Simulation summary

gas-phase reaction Pt(MeCp)Me3 + H2O → Pt(MeCp)Me2(OH) + CH4; r2SCAN-D4//PBE0-D3(BJ) (remark: not checked against measurements); reaction enthalpy change, ΔH_rxn (298 K): 14.8 kJ/mol
gas-phase reaction TaBr5 → TaBr4 + Br; rev-vdW-DF2//PBE0-D3(BJ) (remark: not checked against measurements); molar enthalpy of reaction at 298 K: 297.5 kJ/mol
gas-phase reaction CH3NH2 → CH2NH2 + H; CCSD(T)//PBE0-D3(BJ) (remark: not checked against measurements); molar enthalpy of reaction at 298 K: 388.0 kJ/mol
gas-phase reaction AlMe2Cl + HF → AlMe2F + HCl; r2SCAN-D4//PBE0-D3(BJ); reaction enthalpy change, ΔH_rxn (298 K): -23.4 kJ/mol
the gas-phase reaction cyclo[C(CH3)CH2CH2CH2CH] → cyclo[C(CH3)CH2CH2CHCH] + H; PBE0-D3(BJ) (remark: not checked against measurements); molar enthalpy of reaction at 298 K: 331.1 kJ/mol; entropy of reaction at 298 K and 1 bar: 118 J/(mol K)
vapor-phase oxidative addition (OA) step CuI + H2 → CuH2I; PW6B95-D3(BJ)//ωB97X-D3(BJ) (remark: the same calculation in ωB97M-V missed its lab check on transition metals' reaction enthalpies; a species has a lower, rearranged form; the path may end in a higher isomer of the product; a species is a high-lying triplet, not what would really form); enthalpy change from reactants to products at 298 K: 245.4 kJ/mol
the gas-phase reaction CH3 → CH2 + H; r2SCAN-D4//PBE0-D3(BJ); molar enthalpy of reaction at 298 K: 453.6 kJ/mol
gas-phase reaction Mo(N(CH3)2)4 → Mo(CH3NCH2)(N(CH3)2)2 + HN(CH3)2; ωB97M-V//PBE0-D3(BJ) (remark: not checked against measurements); molar enthalpy of reaction at 298 K: 157.1 kJ/mol
gas-phase reaction SiCl(CH3)3 → SiCl(CH2)(CH3)2 + H; r2SCAN+rVV10//PBE0-D3(BJ) (remark: not checked against measurements); molar enthalpy of reaction at 298 K: 406.8 kJ/mol
gas-phase reaction Nb((CH3)3CN)(N(CH3)2)3 → Nb((CH3)3CN)(N(CH3)2)2 + N(CH3)2; ωB97M-V//PBE0-D3(BJ) (remark: not checked against measurements); molar enthalpy of reaction at 298 K: 342.5 kJ/mol
the gas-phase protolysis IrH(CO)4 + CH3OH → Ir(CH3O)(CO)4 + H2; ωB97M-V//ωB97X-D3(BJ) (remark: this method missed its lab check on transition metals' reaction enthalpies); enthalpy change from reactants to products at 298 K: 106.0 kJ/mol; ΔG_rxn (100 °C, 1 bar): 120.2 kJ/mol; ΔG_rxn (200 °C, 1 bar): 124.1 kJ/mol; ΔG_rxn (300 °C, 1 bar): 127.8 kJ/mol; ΔG_rxn (400 °C, 1 bar): 131.2 kJ/mol
gas-phase reaction Ga(NHMe)3 → GaH(NHMe)2 + HN=CH2; PBE0-D3(BJ) (remark: not checked against measurements); reaction enthalpy change, ΔH_rxn (298 K): 132.7 kJ/mol; entropy of reaction at 298 K and 1 bar: 156 J/(mol K)